With N12, we obtain for Lu₄Na₄SeS₇ [R3m, No. 160] an effective mass of electrons of 0.54 m_e.

With PBEsol+DMFT, we obtain for a manganese-for-cadmium substitution (Mn_Cd) (site 3 of 3) in Cd₃Mg₂S₄Se [R3m, No. 160] (with 8.33% manganese) a largest persistent d-electron local moment in the paramagnet of 4.806 μB and a largest instantaneous d-shell magnetic moment of 4.826 μB.

Calculations on a neutral tin vacancy defect (Vac_Sn) in MoSnSe₄ [Cm, No. 8] (36-atom host supercell, chemical potentials taken from the elemental phases) with rVV10 yield a defect formation enthalpy ΔH_f of 1.31 eV.

Calculations on CaRh3Ge2 [P6/mmm] with DFT-r2SCAN yield a G_Hill of 81.82 GPa, an E_Hill of 207.9 GPa, an elastic modulus C11 of 233.6 GPa, an elastic modulus C12 of 74.58 GPa, an elastic modulus C13 of 112.7 GPa and an elastic modulus C33 of 324.3 GPa.

Calculations on the (010) facet of Al₅Co₆Ti [Cmmm, No. 65] (t_film = 6.0 Å) with DFT-HSE06 (remark: doubtful: it includes the strain energy of another functional's geometry) yield a surface energy per unit area of 2.32 J/m2.

With r²SCAN+SOC, we obtain for a neutral hydrogen interstitial (Hᵢ) in AlLa₃O [Pm-3m, No. 221] (40-atom supercell) a near-Fermi-level density of states (DOS, window half-width ≈ 0.4 eV) of 0.652 states/eV per atom.

With PBEsol+DMFT, we obtain for Pt₂Ti₂Se₅Te₃ [P3m1, No. 156] a largest persistent d-electron local moment in the paramagnet of 0.254 μB and a largest instantaneous d-shell magnetic moment of 1.497 μB.

With DFT-r2SCAN, we obtain for Bi₂In₉Y₆La₃Te₁₆ [P1, No. 1] (pair in the close arrangement) a calculated electronic gap between occupied and empty levels of 0.000 eV.